Simulation summary

Ag4VO4Cl (space group P4/nmm); r2SCAN meta-GGA; formation energy: -1.01 eV/atom
hexagonal HfScTe$_{2}$ (space group P6$_{3}$/mmc); r2SCAN meta-GGA; formation energy: -1.01 eV/atom
CsLi4F5 (space group I41/amd); r2SCAN+rVV10; formation energy: -3.07 eV/atom
GaIr3Se5 (space group P21), no spin; r2SCAN+rVV10; formation energy: -0.39 eV/atom
hexagonal MoTiC$_{2}$ (space group P6$_{3}$/mmc); r2SCAN meta-GGA; formation energy: -0.38 eV/atom
NiSi2 (space group Fm-3m); DFT (PBE); formation energy: -0.35 eV/atom; vs experiment: formation enthalpy = -94.2 kJ/mol (298 K)
antiperovskite SnSr$_{3}$O, spin-restricted; r2SCAN meta-GGA; formation energy: -1.70 eV/atom
monoclinic Fe$_{5}$Rb$_{2}$O$_{8}$ (space group C2); r2SCAN meta-GGA; formation energy: -1.57 eV/atom
monoclinic Cd$_{4}$SiS$_{6}$ (space group Cc); r2SCANh; formation energy: -0.84 eV/atom
trigonal CrLiF$_{4}$ (space group P3); r2SCAN meta-GGA; formation energy: -3.10 eV/atom
hexagonal Sn$_{3}$Pt$_{3}$Y$_{2}$ (space group P6$_{3}$/mcm), spin-restricted; r2SCAN meta-GGA; formation energy: -0.88 eV/atom
orthorhombic Al$_{4}$NiSr (space group Cmcm); r2SCAN meta-GGA; formation energy: -0.36 eV/atom
orthorhombic Pd$_{3}$K$_{2}$Se$_{4}$ (space group Fmmm); r2SCAN meta-GGA; formation energy: -0.81 eV/atom
ZnCrS2 (space group I212121); r2SCAN+rVV10; formation energy: -0.78 eV/atom
lithium tungstate(IV); r2SCAN+rVV10; formation energy: -2.42 eV/atom; vs experiment: Li2WO4 (hexagonal, R-3): formation enthalpy = -1603.7 kJ/mol, or -2.3745 eV/atom (298 K)
monoclinic RuCrSr$_{2}$O$_{6}$ (space group C2/m); r2SCAN meta-GGA; formation energy: -2.43 eV/atom
cubic BiAg$_{4}$Ce (space group F$\bar{4}$3m); r2SCAN meta-GGA; formation energy: -0.19 eV/atom
double perovskite BiNdSr$_{2}$O$_{6}$; r2SCAN meta-GGA; formation energy: -2.58 eV/atom
tetragonal Al$_{2}$BaSi$_{2}$ (space group I4/mmm); r2SCAN meta-GGA; formation energy: -0.24 eV/atom
LiCaBi (space group P63/mmc); r2SCAN meta-GGA; formation energy: -0.94 eV/atom
orthorhombic NiYbSi (space group Pnma); r2SCAN meta-GGA; formation energy: -0.70 eV/atom
hexagonal CdAuLa (space group P$\bar{6}$2m); DFT (PBE); formation energy: -0.68 eV/atom
hexagonal Al$_{3}$Pd$_{2}$Gd (space group P6/mmm); DFT (PBE); formation energy: -0.84 eV/atom
hexagonal rubidium hexabromoplatinate (Rb$_{2}$PtBr$_{6}$) (space group P6$_{3}$mc); r2SCAN+rVV10; formation energy: -1.17 eV/atom